Simulation summary

* C8H28F10N4O2Ti2 (P21/c, #14): DFT-LDA (remark: not the ground state) maximum local spin moment 0.000 μ_B
* FeBiO4 (I41md, #109): r²SCAN (remark: doubtful: a missing or small moment may come from starting with too little spin, or none) maximum local spin moment 3.003 μ_B
* MnSe (P-3m1), -1% biaxial strain in the (0001) plane: LDA (VWN) maximum local spin moment 3.843 μ_B
* FePd3B4 (Pmm2, #25), spins up-up-down: DFT-LDA maximum local spin moment 1.023 μ_B
* FeSb2O6 (P42/mnm, #136): HSE maximum local spin moment 3.709 μ_B
* ZnMn2CrO6 (R3), +0.75% biaxial strain in the (0001) plane: GGA-PBEsol maximum local spin moment 3.119 μ_B, strain energy 0.910 meV/atom, mean in-plane stress σ∥ (positive = tensile) 2.296 GPa
* Mo2TiCrN4 (Imma, #74): HSE (remark: doubtful) maximum local spin moment 2.755 μ_B
* Sn2VTe4 (P-1, #2): r²SCAN maximum local spin moment 2.628 μ_B
* BaCu3O4 (Cmmm), +2.25% uniaxial strain along [001], other dimensions held: r2SCAN-L (remark: doubtful) maximum local spin moment 0.467 μ_B
* WV2S2Se4 (P3m1), +3% shear strain between [11-20] and [1-100]: HSE06+D3(BJ) maximum local spin moment 1.242 μ_B
* Mn2GeBr6 (P-31m, #162), P-31m order with 33% unlike pairs: PBEsol+SOC maximum local spin moment 4.421 μ_B, maximum magnitude of the site-projected orbital moment 0.013 μ_B
* MoS2 (Pa-3), at 2 GPa: HSEsol maximum local spin moment 2.181 μ_B